* SiH* on Ni-terminated δ-Ni2Si(100) (b < a < c), 1.05 nm² surface supercell: optB88-vdW//rev-vdW-DF2 (remark: not checked against measurements; lies above a mixture of thinner and denser layers in rev-vdW-DF2) mean formation energy per adsorbate at 3.8 per nm², against SiH4(g) and H2(g) -0.81 eV, mean formation energy per adsorbate at 5.7 per nm², against SiH4(g) and H2(g) -0.79 eV
* HCOO adsorbed on Mo(110), 1.12 nm² surface supercell: RPBE//rev-vdW-DF2 mean formation energy per adsorbate at 11.6 per nm², referenced to H2O(g), CH4(g) and H2(g) 2.37 eV
* F-covered CoSi2(110) surface with Co/Si termination (atomic F adlayer), 1.21 nm² surface supercell: rev-vdW-DF2 (remark: not checked against measurements; the surface itself rearranges; lies above a mixture of thinner and denser layers in rev-vdW-DF2) average formation energy per adsorbate at a coverage of 7.4 nm⁻², relative to gas-phase F2 -3.76 eV
* an adlayer of atomic O on Ru(0001), 1.02 nm² cell: rev-vdW-DF2 average formation energy per adsorbate at a coverage of 1.0 nm⁻², relative to gas-phase O2 -3.06 eV, average formation energy per adsorbate at a coverage of 3.9 nm⁻², relative to gas-phase O2 -3.03 eV, average formation energy per adsorbate at a coverage of 5.9 nm⁻², relative to gas-phase O2 -2.86 eV, average formation energy per adsorbate at a coverage of 7.9 nm⁻², relative to gas-phase O2 -2.74 eV, average formation energy per adsorbate at a coverage of 9.8 nm⁻², relative to gas-phase O2 -2.62 eV, average formation energy per adsorbate at a coverage of 11.8 nm⁻², relative to gas-phase O2 -2.51 eV
* layer of NH2 adsorbates on the mixed Sc–Si termination of ScSi(010) (axis convention c < a < b), 1.16 nm² surface supercell: r²SCAN+rVV10//rev-vdW-DF2 (remark: not checked against measurements; the surface itself rearranges; may be far too high, as forms that rebuild the surface were set aside) mean formation energy per adsorbate at 12.0 per nm², against NH3(g) and H2(g) -0.77 eV, mean formation energy per adsorbate at 12.9 per nm², against NH3(g) and H2(g) -0.69 eV, mean formation energy per adsorbate at 13.8 per nm², against NH3(g) and H2(g) -0.60 eV
* an adlayer of atomic C on Ru/Si-terminated CsCl-type RuSi(110), 0.97 nm² cell: RPBE//rev-vdW-DF2 (remark: not checked against measurements; the surface itself rearranges; lies above a mixture of thinner and denser layers in rev-vdW-DF2) mean formation energy per adsorbate at 6.2 per nm², against CH4(g) and H2(g) 3.05 eV, mean formation energy per adsorbate at 8.2 per nm², against CH4(g) and H2(g) 3.08 eV, mean formation energy per adsorbate at 10.3 per nm², against CH4(g) and H2(g) 3.07 eV, mean formation energy per adsorbate at 12.3 per nm², against CH4(g) and H2(g) 3.09 eV
* an adlayer of N(CH3)2 on Si-terminated tetragonal WSi2(112), 1.24 nm² cell: RPBE//rev-vdW-DF2 (remark: not checked against measurements; the surface itself rearranges; a forced packing, past saturation) mean formation energy per adsorbate at 7.2 per nm², referenced to CH4(g), NH3(g) and H2(g) 3.47 eV
* adlayer of acac on Al-terminated RuAl(100), 1.07 nm² cell, acac: acetylacetonate: r²SCAN+rVV10//rev-vdW-DF2 (remark: not checked against measurements; a forced packing, past saturation) mean formation energy per adsorbate at 5.6 per nm², referenced to CH4(g), H2O(g) and H2(g) 4.85 eV
* atomic aluminum overlayer on the cobalt (0001) surface, 0.85 nm² surface supercell: optB88-vdW//rev-vdW-DF2 (remark: not checked against measurements) adlayer formation energy per adsorbate at 1.2/nm², with bulk Al as the reference state -0.41 eV, adlayer formation energy per adsorbate at 9.4/nm², with bulk Al as the reference state -0.79 eV, adlayer formation energy per adsorbate at 11.8/nm², with bulk Al as the reference state -0.75 eV, adlayer formation energy per adsorbate at 14.1/nm², with bulk Al as the reference state -0.74 eV, adlayer formation energy per adsorbate at 15.3/nm², with bulk Al as the reference state -0.69 eV, adlayer formation energy per adsorbate at 18.8/nm², with bulk Al as the reference state -0.32 eV
* Cl-adatom-covered HfSi(210) (Si-terminated, axes b < c < a), 1.07 nm² surface supercell: optB88-vdW//rev-vdW-DF2 (remark: not checked against measurements) average formation energy per adsorbate at a coverage of 0.9 nm⁻², relative to gas-phase Cl2 -2.70 eV, average formation energy per adsorbate at a coverage of 3.7 nm⁻², relative to gas-phase Cl2 -2.63 eV, average formation energy per adsorbate at a coverage of 5.6 nm⁻², relative to gas-phase Cl2 -2.44 eV, average formation energy per adsorbate at a coverage of 7.5 nm⁻², relative to gas-phase Cl2 -2.32 eV
* adlayer of TiCp on Si-terminated C54-TiSi2(111), 1.36 nm² surface supercell: RPBE//rev-vdW-DF2 (remark: not checked against measurements) adsorbate formation energy averaged over the layer, 0.7 nm⁻², with chemical potentials set by Ti(s), CH4(g) and H2(g) 4.35 eV, adsorbate formation energy averaged over the layer, 1.5 nm⁻², with chemical potentials set by Ti(s), CH4(g) and H2(g) 4.44 eV, adsorbate formation energy averaged over the layer, 2.2 nm⁻², with chemical potentials set by Ti(s), CH4(g) and H2(g) 4.59 eV, adsorbate formation energy averaged over the layer, 2.9 nm⁻², with chemical potentials set by Ti(s), CH4(g) and H2(g) 4.72 eV, adsorbate formation energy averaged over the layer, 4.4 nm⁻², with chemical potentials set by Ti(s), CH4(g) and H2(g) 5.89 eV
* SiH adlayer on Si-terminated NiSi2(111), 1.15 nm² surface supercell: r²SCAN+rVV10//rev-vdW-DF2 (remark: not checked against measurements) mean formation energy per adsorbate at 0.9 per nm², against SiH4(g) and H2(g) -0.10 eV, mean formation energy per adsorbate at 5.2 per nm², against SiH4(g) and H2(g) -0.53 eV, mean formation energy per adsorbate at 9.5 per nm², against SiH4(g) and H2(g) -0.27 eV